{"formula": "CdMgSSe", "sg": "Pmc21, no. 26", "case": "(010) surface plane, 7.2 Å slab", "xc": "HSE06 hybrid DFT", "surface energy σ [J/m²]": 0.33}
{"formula": "SnCsFBr2", "sg": "P21/m, no. 11", "case": "(010) surface plane, 8.7 Å slab", "xc": "HSE06 hybrid DFT", "surface energy σ [J/m²]": 0.10}
{"formula": "LiFeO3", "sg": "Pnna", "case": "(100) surface, 9.5 Å film", "xc": "HSE06 hybrid DFT", "remark": "not the ground state; doubtful: it includes the strain energy of another functional's geometry", "surface energy σ [J/m²]": 1.00}
{"formula": "Zr4PtCu", "sg": "I422", "case": "(100) surface, 10.0 Å film", "xc": "r2SCAN meta-GGA", "surface energy σ [J/m²]": 1.92}
{"formula": "Au", "sg": "Fm-3m", "case": "(0001) surface, 9.8 Å film", "xc": "TM", "remark": "doubtful: it includes the strain energy of another functional's geometry", "surface energy σ [J/m²]": 1.17, "measured": "Au (Fm-3m): mean surface energy = 1.41 J/m² (near melting point)"}
{"formula": "IrBiS", "sg": "Pca21", "case": "(100) surface, 6.1 Å film", "xc": "rVV10", "remark": "doubtful: it includes the strain energy of another functional's geometry", "surface energy σ [J/m²]": 1.00}
{"formula": "Ru3TiSc2Si3", "sg": "Amm2, no. 38", "case": "(010) surface plane, 11.6 Å slab", "xc": "HSE06 hybrid DFT", "remark": "doubtful: it includes the strain energy of another functional's geometry", "surface energy σ [J/m²]": 2.40}
{"formula": "IrUSi3", "sg": "I4mm, no. 107", "case": "(100) surface plane, 4.1 Å slab", "xc": "PBEsol+D3(BJ)", "remark": "doubtful: it includes the strain energy of another functional's geometry", "surface energy σ [J/m²]": 2.22}
{"formula": "PdRuTi4", "sg": "P4/mmm, no. 123", "case": "(110) surface plane, 8.6 Å slab", "xc": "OFR2", "remark": "doubtful: it includes the strain energy of another functional's geometry", "surface energy σ [J/m²]": 2.19}
{"formula": "AlAu2Sr2", "sg": "Fdd2, no. 43", "case": "(100) surface plane, 5.4 Å slab", "xc": "SevenNet-0 (machine-learned potential)", "surface energy σ [J/m²]": 0.47}
{"formula": "Zn3BeTe4", "sg": "I-42m, no. 121", "case": "(100) surface plane, 11.9 Å slab", "xc": "r2SCAN meta-GGA", "surface energy σ [J/m²]": 0.90}
{"formula": "LiSrBi", "sg": "Pnma", "case": "(100) surface, 16.2 Å film", "xc": "DFT (PBEsol)", "remark": "doubtful: the cells may differ in a second way, such as a distortion that only some of them made, so their differences needn't come from the stated change", "surface energy σ [J/m²]": 0.83}